First-principles data

formula & case & functional & remark & result \\
\hline
non-crystalline InGaZnO$_4$ & O atom (bonded to 1 In, 1 Ga and 2 Zn; 2.92 Å from the defect) at an O vacancy holding one H (charge +1; as H on metal; the missing O was bonded to 2 Ga and 2 Zn; nearest metals Zn at 1.7 Å, Ga at 1.7 Å, Ga at 2.3 Å, Zn at 2.6 Å and Zn at 3.6 Å) & LAK on r2SCAN geometries & such values missed their lab check; a learned potential made the glass & ¹⁷O quadrupole coupling C_Q (eQV_zz/h) 3.11 MHz \\
α-cristobalite SiO$_2$(101) slab with single (Q3) silanols at a coverage of 4.9 nm⁻² & P atom (in a molecule with no bond to the surface; bonded to 3 O and C) of intact adsorbed BuPO3H2, 0.61 nm⁻² coverage & r2SCAN on r2SCAN+rVV10 geometries & - & ground-state partial charge on P from Bader analysis 3.48 e; Bader charge on core-ionised P, counting the hole's positive charge 2.78 e; core-hole-induced increase in the adsorbate's Bader electron count (overestimates CT) 0.10 \\
Ru(CH$_3$C(CH)C(CH$_2$)CH$_3$)(CO)$_3$/Ru(0001) & - & rev-vdW-DF2 & - & net charge of the adsorbed species by Bader analysis -0.98 e; adsorbate-induced work function change, one adsorbate per 1.59 nm² -0.27 eV; highest harmonic wavenumber of the adsorbate 3063 cm⁻¹ \\